Simulation summary

Formula & Symmetry & System & Method & Frequency below which heat is carried (50%) [cm-1] & Frequency below which heat is carried (90%) [cm-1] \\
\hline
Ba2SiS4 (barium thiosilicate) & #11 & 600 K & r²SCAN+rVV10 & 33 & 140 \\
Al6C3N2 & R-3m & at 600 K & r²SCAN & 173 & 380 \\